Simulation summary

We ran r2SCAN+D3(BJ) on MoReS$_2$Se$_2$ (P3m1) and found that its enthalpy of formation is -0.57 eV atom⁻¹.
We ran r2SCAN+D3(BJ) on ordered In$_{0.5}$Ga$_{0.5}$Se (P3m1) and found that its enthalpy of formation is -0.65 eV atom⁻¹.
We ran PET-OMat-S (machine-learned potential) on BaHfS$_3$ (P6$_3$/mmc) and found that its enthalpy of formation is -1.79 eV atom⁻¹.
We ran MACE-MPA-0 (machine-learned potential) on BaSr$_2$Hf$_3$O$_9$ (P4/mmm) and found that its enthalpy of formation is -3.52 eV atom⁻¹.
We ran LAK on Li$_3$Al$_2$As$_2$ (C2/m) (remark: doubtful: it includes the strain energy of another functional's geometry) and found that its enthalpy of formation is -0.24 eV atom⁻¹.
When Cr$_4$CN$_3$ (Cmmm) is calculated with DFT-PBE (remark: doubtful: it includes the strain energy of another functional's geometry), the enthalpy of formation is -0.20 eV atom⁻¹.
We ran DFT-PBE on Tl$_2$AuNiSn$_2$ (Pna2$_1$) and found that its enthalpy of formation is -0.01 eV atom⁻¹.
We ran DFT (LDA) on TaW$_3$S$_8$ (P-6m2) (remark: doubtful: it includes the strain energy of another functional's geometry) and found that its enthalpy of formation is -1.06 eV atom⁻¹.
When HfTaAlC (P-3m1) (P-3m1-ordered, unlike-pair fraction 17%) is calculated with DFT-r2SCAN, the enthalpy of formation is -0.72 eV atom⁻¹.
When CO$_2$ (Fm-3m) is calculated with MACE-MPA-0 (machine-learned potential), the enthalpy of formation is 1.53 eV atom⁻¹.
When Sc$_2$PbHfO$_6$ (Pmn2$_1$) is calculated with RPBE (remark: doubtful: it includes the strain energy of another functional's geometry), the enthalpy of formation is -2.78 eV atom⁻¹.
When In$_2$CdSnO$_4$ (P4mm) is calculated with rVV10, the enthalpy of formation is -1.10 eV atom⁻¹.